First-principles data

[hybrid DFT (HSE06)] Cl18K2Nb6Sr in R-3: formation energy per atom = -1.7 eV/atom